compound; system; method; remark; shortest bond from adsorbate N to surface Ge [Å]; shortest hydrogen bond (S-H···N, from the surface's H to the acceptor) [Å]; largest change in N-H bond length on adsorption [Å]
NH2 adsorption on SH- and H-covered Ge(100)-2×1, one SH and one H per dimer, all SH on the same side of the row; undissociated, 0.78 molecules/nm²; r2SCAN+rVV10; "at best metastable, as a reacted form is lower in r2SCAN+rVV10; a bond of the surface opens"; 1.88; 1.92; -0.010